First-principles data

Formula	Space group	Method	Remark	Result
TbAs(100)/Ni₃Si(111) interface	-	r²SCAN+rVV10	-	W_sep 2.25 J/m2; shortest interatomic distance across the interface 2.36 Å; Φ(TbAs) − Φ(Ni₃Si) -1.20 eV
K₂Se(110)/GaAs(100) interface, coincidence cell 2	-	r²SCAN+rVV10	-	W_sep 0.582 J/m2; shortest interatomic distance across the interface 2.38 Å; interfacial dipole -1.45 eV
LaCd(100)/ZnIn₂Te₄(100) interface	-	r²SCAN+rVV10	-	shortest interatomic distance across the interface 3.02 Å; interfacial dipole -2.26 eV
HfSSe/Mo₀.₇₅W₀.₂₅S₂ bilayer	-	r²SCAN+rVV10 with HSE06 band edges	this method failed a lab check: barrier for holes	Ev(Mo₀.₇₅W₀.₂₅S₂) - Ev(HfSSe) 0.0371 eV
Rb₂TeCl₆(100)/HfGeO₄(001) interface	-	r²SCAN+rVV10	-	W_sep 0.278 J/m2; shortest interatomic distance across the interface 2.92 Å; interfacial dipole -1.48 eV
1L-GeS supported on PtTe	-	r²SCAN+rVV10 with HSE06 band edges	this method failed a lab check: a barrier's change between two contacts, against spectra	Schottky barrier to the conduction band 1.55 eV; Schottky barrier to the valence band 0.852 eV
ZnS₀.₈₇₅Te₀.₁₂₅/ZnS₀.₅₆₂₅Te₀.₄₃₇₅ grown on GaAs(001)	-	HSE06 with spin–orbit coupling	-	Ec(ZnS₀.₅₆₂₅Te₀.₄₃₇₅) - Ec(ZnS₀.₈₇₅Te₀.₁₂₅) 0.231 eV; Ev(ZnS₀.₈₇₅Te₀.₁₂₅) - Ev(ZnS₀.₅₆₂₅Te₀.₄₃₇₅) -0.470 eV; calculated band gap Eg of ZnS₀.₈₇₅Te₀.₁₂₅ 2.44 eV; calculated band gap Eg of ZnS₀.₅₆₂₅Te₀.₄₃₇₅ 2.20 eV
tetragonal GeO₂(101)/ZnCN₂(100) interface	-	r²SCAN+rVV10	-	W_sep 0.741 J/m2; shortest interatomic distance across the interface 1.94 Å; interfacial dipole 0.531 eV
Cd₂Ge₂As₃N (101)	C2	r²SCAN	-	E_vac − E_VBM 5.2 eV
MgH₂(101) on a CuInSe₂(110) substrate, coincidence cell 2	-	r²SCAN+rVV10 with HSE06 band edges	-	Ev(MgH₂) - Ev(CuInSe₂) -2.00 eV; Ec(MgH₂) - Ec(CuInSe₂) 2.14 eV
SnTe(110)/Y₂O₃(110) interface	-	r²SCAN+rVV10	-	W_sep 0.815 J/m2; shortest interatomic distance across the interface 2.10 Å; interfacial dipole 2.10 eV
Ti5Te4	I4/m	r²SCAN	-	D_calc 5.97 g cm⁻³; decomposition energy (negative if stable) -83 meV per atom; crystal binding energy relative to isolated atoms 4.40 eV per atom; DOS at the Fermi level 0.52 per eV per atom